Simulation summary

formula, symmetry, case, functional, "spectral weight on magnetic ions normalised to the total at the poorer edge of the DMFT energy gap, assigned 0 if there is no gap or a broad band sets it [%]"
RuRe₂O₆, P2₁/c, "double counting: following, bands: r2scan, kelvin: 600", r2SCAN+DMFT at 600 K, 0.00
Ti₄CrMnInAl, R3m, -, PBEsol+DMFT at 600 K with a fixed double counting, 0.00